HSE06 predicts that Bi3 O6 Y1 (R-3, No. 148) has a computed E_g^dir of 3.62 eV and a computed band gap in the presence of spin-orbit coupling of 3.21 eV. HSE06 predicts that post-perovskite calcium tin oxide has a computed E_g^dir of 4.33 eV. HSE06 predicts that Li6CaCl8 (Fm-3m) has a computed E_g^dir of 7.50 eV. HSE06 gives Ge4 O9 Sn1 (C2, No. 5) a computed E_g^dir of 4.79 eV and a computed band gap in the presence of spin-orbit coupling of 4.63 eV. HSE06 predicts that Ga2 Mg1 N4 Sn1 (Pc, No. 7) has a computed E_g^dir of 2.55 eV and a computed band gap in the presence of spin-orbit coupling of 2.55 eV. HSE06 gives N3 Sc1 Y2 (P-3m1, No. 164) a computed E_g^dir of 1.63 eV, a volumetric mass density of 5.45 g cm⁻³ and a formation energy with respect to competing phases of 52 meV/atom. r2SCAN predicts that Cu1 K1 O1 (Cmcm, No. 63) has a computed E_g^dir of 1.36 eV. r2SCAN predicts that Ge1 O8 Zr3 (I-42m, No. 121) has a computed E_g^dir of 4.75 eV. HSE06 gives O6 Y3 Zr1 (R-3, No. 148) a computed E_g^dir of 1.08 eV. HSE06 gives C2 Cs2 Pt1 (P-3m1, No. 164) a computed E_g^dir of 2.00 eV. HSE06 predicts that Ge1 K3 Te3 (C2/m, No. 12) has a computed E_g^dir of 2.07 eV. r2SCAN+U predicts that As2 Ni2 O8 Sr1 (I41cd, No. 110) has a computed E_g^dir of 3.72 eV. r2SCAN gives Cu1 Ge5 O14 Pb3 (C2/c, No. 15) a computed E_g^dir of 2.01 eV and a computed band gap in the presence of spin-orbit coupling of 1.78 eV. HSE06 predicts that Bi2GeO5 (Cmc21) has a computed E_g^dir of 3.86 eV and a computed band gap in the presence of spin-orbit coupling of 3.48 eV. Experimentally, Bi2GeO5 (orthorhombic, Cmc21) has an optical gap of 3.35 eV (powder, nanostructure, from absorption edge near 370 nm, nanosheet microflowers, UV-vis diffuse reflectance). HSE06 predicts that CsGaS2-mC16 (C2/c) has a computed E_g^dir of 4.31 eV and a computed band gap in the presence of spin-orbit coupling of 4.30 eV. HSE06 predicts that RhTaO4 (I41md) has a computed E_g^dir of 2.76 eV and a computed band gap in the presence of spin-orbit coupling of 2.73 eV.